DFT results

With r²SCAN with spin–orbit coupling, we obtain for ZnSnP14 (Pnma) (remark: The undoped crystal's own electrons and holes change the coefficient by 10 μV/K or more up to 10¹⁸ per cm³ at 900 K, and the second set's often at heavier doping and lower temperature too. Those values hang on the gap, and on giving electrons and holes the same relaxation time. r2SCAN usually makes a gap too narrow. In the DFT code and without spin-orbit coupling, HSE06 gives these bands a gap of 1.88 eV) a undoped carriers of each sign (900 K) of 6.2e+16 per cm³.
Calculations on Na2PdC2 (No. 164) with r²SCAN with spin–orbit coupling (remark: The undoped crystal's own electrons and holes change the coefficient by 10 μV/K or more up to 10¹⁹ per cm³ at 900 K, and the second set's often at heavier doping and lower temperature too. Those values hang on the gap, and on giving electrons and holes the same relaxation time. r2SCAN usually makes a gap too narrow. HSE06 gives these bands a gap of 1.49 eV) yield a undoped carriers of each sign (600 K) of 1.5e+16 per cm³ and a undoped carriers of each sign (900 K) of 6.2e+17 per cm³.
With r²SCAN with spin–orbit coupling, we obtain for RuGa3 (No. 136) (remark: The undoped crystal's own electrons and holes change the coefficient by 10 μV/K or more up to 10¹⁸ per cm³ at 600 K and up to 10¹⁹ at 900 K, and the second set's often at heavier doping and lower temperature too. Those values hang on the gap, and on giving electrons and holes the same relaxation time. HSE06 gives these bands a gap of 0.80 eV) a undoped carriers of each sign (300 K) of 3.8e+14 per cm³, a undoped carriers of each sign (600 K) of 4.4e+17 per cm³ and a undoped carriers of each sign (900 K) of 7.3e+18 per cm³.
Calculations on InNbO3 (R-3) with HSE06 with spin–orbit coupling yield a undoped carriers of each sign (900 K) of 1.7e+16 per cm³.
Calculations on monoclinic Pt3Si with r²SCAN with spin–orbit coupling (remark: The undoped crystal's own electrons and holes change the coefficient by 10 μV/K or more up to 10²¹ per cm³ at 300 K, up to 10²¹ at 600 K and up to 10²¹ at 900 K, and the second set's often at heavier doping and lower temperature too. Those values hang on the overlap, and on giving electrons and holes the same relaxation time) yield a undoped carriers of each sign (300 K) of 5.2e+20 per cm³, a undoped carriers of each sign (600 K) of 6.3e+20 per cm³ and a undoped carriers of each sign (900 K) of 8.3e+20 per cm³.
Calculations on HgP2 (No. 194) with r²SCAN with spin–orbit coupling (remark: The undoped crystal's own electrons and holes change the coefficient by 10 μV/K or more up to 10¹⁹ per cm³ at 600 K and up to 10²⁰ at 900 K, and the second set's often at heavier doping and lower temperature too. Those values, of which some even have their sign reversed, hang on the gap, and on giving electrons and holes the same relaxation time. r2SCAN usually makes a gap too narrow. HSE06 gives these bands a gap of 0.27 eV) yield a undoped carriers of each sign (300 K) of 1e+16 per cm³, a undoped carriers of each sign (600 K) of 1.3e+18 per cm³ and a undoped carriers of each sign (900 K) of 1e+19 per cm³.
Calculations on SbTeI (C2/m) with HSE06 with spin–orbit coupling yield a undoped carriers of each sign (600 K) of 2.6e+15 per cm³ and a undoped carriers of each sign (900 K) of 1.5e+17 per cm³.
Calculations on Sr2Sb2O2Te3 (C2/m) with HSE06 with spin–orbit coupling yield a undoped carriers of each sign (300 K) of 4.7e+14 per cm³, a undoped carriers of each sign (600 K) of 2.4e+17 per cm³ and a undoped carriers of each sign (900 K) of 2.7e+18 per cm³.
With HSE06 with spin–orbit coupling, we obtain for Sn2TeS6 (No. 162) a undoped carriers of each sign (900 K) of 4.4e+16 per cm³.
Calculations on Ca4Sb2S (No. 122) with r²SCAN with spin–orbit coupling yield a undoped carriers of each sign (900 K) of 4e+16 per cm³.
With r²SCAN with spin–orbit coupling, we obtain for RbAg3S2 (C2/m) (remark: The undoped crystal's own electrons and holes change the coefficient by 10 μV/K or more up to 10¹⁸ per cm³ at 600 K and up to 10¹⁹ at 900 K, and the second set's often at heavier doping and lower temperature too. Those values, of which some even have their sign reversed, hang on the gap, and on giving electrons and holes the same relaxation time. r2SCAN usually makes a gap too narrow. HSE06 gives these bands a gap of 1.15 eV) a undoped carriers of each sign (300 K) of 1.9e+14 per cm³, a undoped carriers of each sign (600 K) of 1.7e+17 per cm³ and a undoped carriers of each sign (900 K) of 2.2e+18 per cm³.
Calculations on SrAuScTe3 (P21/m) with r²SCAN with spin–orbit coupling (remark: The undoped crystal's own electrons and holes change the coefficient by 10 μV/K or more up to 10¹⁹ per cm³ at 600 K and up to 10¹⁹ at 900 K, and the second set's often at heavier doping and lower temperature too. Those values hang on the gap, and on giving electrons and holes the same relaxation time. r2SCAN usually makes a gap too narrow. HSE06 gives these bands a gap of 0.57 eV) yield a undoped carriers of each sign (300 K) of 9.2e+16 per cm³, a undoped carriers of each sign (600 K) of 2.7e+18 per cm³ and a undoped carriers of each sign (900 K) of 1.2e+19 per cm³.
Calculations on BaAu2SiS4 (No. 23) with HSE06 with spin–orbit coupling yield a undoped carriers of each sign (900 K) of 1.1e+15 per cm³.
With r²SCAN with spin–orbit coupling, we obtain for BaAg2SiSeS3 (No. 1) a undoped carriers of each sign (600 K) of 1.1e+14 per cm³ and a undoped carriers of each sign (900 K) of 1.2e+16 per cm³.
With HSE06 with spin–orbit coupling, we obtain for Ag2HgSiTe3Se (No. 8) a undoped carriers of each sign (600 K) of 4.6e+15 per cm³ and a undoped carriers of each sign (900 K) of 1.7e+17 per cm³.
With r²SCAN with spin–orbit coupling, we obtain for LaCuSi (P63/mmc) (remark: The undoped crystal's own electrons and holes change the coefficient by 10 μV/K or more up to 10²¹ per cm³ at 300 K, up to 10²¹ at 600 K and up to 10²¹ at 900 K, and the second set's often at heavier doping and lower temperature too. Those values, of which some even have their sign reversed, hang on the overlap, and on giving electrons and holes the same relaxation time. r2SCAN can close a real gap. HSE06 gives these bands no gap) a undoped carriers of each sign (300 K) of 1.1e+21 per cm³, a undoped carriers of each sign (600 K) of 1.2e+21 per cm³ and a undoped carriers of each sign (900 K) of 1.4e+21 per cm³.